Calculated properties

(101) surface of α-cristobalite SiO2 with 4.9 Q³ silanols per nm², reaction Y-O-H* + SiMe3(NMe2) → Y-O-SiMe3* + HNMe2 (next cycle's ligand exchange; following O-H* + YCp3 → O-Y(C5H5)2* + CpH and then O-Y(C5H5)2* + H2O → O-Y(C5H5)(OH)* + CpH and then O-Y(C5H5)(OH)* + H2O → O-Y(OH)2* + CpH; the grafted Y is bonded to three O and one OH of the surface), computational cell spanning 1.63 nm^2
functional: RPBE//r²SCAN+rVV10
remark: r2SCAN+rVV10 missed its lab check on barriers; a barrierless path may exist; a surface group had already gained or lost an atom, unlike in the equation; the reference surface relaxed to a lower form; the starting fragment isn't quite the equation's
activation energy Ea measured from the adsorbed state: 1.44 eV
transition state energy ETS referenced to the non-interacting reactants: 1.51 eV
reverse activation barrier Ea,r with respect to the adsorbed products: 2.02 eV
overall barrier for reaction and desorption, taken as the largest uphill energy difference from any earlier to any later state: 1.51 eV

Ge(111) terminated with one Br per outermost Ge atom, etch step (*Ge)3GeBr + H2O(g) + H2O(g) → (*Ge)3Ge(OH) + HBr(g) + H2O(g) (H2O replacing Br, with a second H2O as the proton's relay), in-plane supercell area: 1.25 nm2
functional: r²SCAN+rVV10
remark: this method missed its lab check on barriers; a higher saddle may lie on the way
Ea from the adsorbed state: 1.23 eV
apparent activation barrier relative to the separated reactants: 0.69 eV
reverse barrier height referenced to the adsorbed products: 0.86 eV

otherwise saturated H/Si(001)-(2×1) surface, reaction B(C2H5)2* → BH(C2H5)* + C2H4(g) (β-hydride elimination; the group's β H atom goes to the B atom that bore the alkyl) at the two atoms of one dimer (Si-B(C2H5)2 and Si-H), computational cell spanning 2.36 nm^2
functional: HSE06-D3(BJ)//r²SCAN+rVV10
remark: not checked against measurements; a lower path may exist; no saddle was found
activation energy Ea: 1.77 eV

β-Si3N4(0001) with 6.0 F and 6.0 NH per nm², etch step (*N)2SiF2 + Cl(g) → (*N)SiClF2 + *N• (Cl• breaking the Si-N back bond, from the Si side; once the site has reacted with 1 HF; the site also has a dative bond to *NH2), 1.50 nm² cell
functional: RPBE//r²SCAN+rVV10
remark: r2SCAN+rVV10 missed its lab check on barriers; any barrier to the etchant's arrival is left out; semilocal DFT tends to lower or remove radicals' barriers; the gas has taken charge in one state, which semilocal DFT tends to put too low; the saddle covers only a later part of the step; the saddle may be that of another motion
Ea from the adsorbed state: 0.13 eV
Ea,overall (largest rise from any state to a later one): 0.13 eV